cubic germanium (Fd-3m), recoil event initiated on the germanium sublattice, bonded to 4 Ge, 144-atom cell at 0 K, kicked along [-1 -0.48 0.9], 16° from pointing at a bonded neighbour, on a line that passes 0.7 Å from the Ge atom 2.4 Å ahead, one trajectory after a recoil of 13.1 eV / HSE06 on r2SCAN geometries (remark: not checked against measurements) / highest potential energy of any trajectory frame, referenced to the ideal crystal 11.74 eV
SiC (F-43m), recoiling C atom, bonded to 4 Si, 184-atom cell at 0 K, kicked along [0.32 -0.48 1], 26° from pointing at a bonded neighbour, on a line that passes 0.8 Å from the Si atom 1.7 Å ahead, one trajectory after a recoil of 39.1 eV / r2SCAN molecular dynamics / potential energy relative to the perfect crystal at 270.98 fs 20.40 eV